[r²SCAN+D3(BJ)] AuCl3 (space group P21/c), +0.75% biaxial strain in the (001) plane: 50th-percentile optical transition energy = 4.557 eV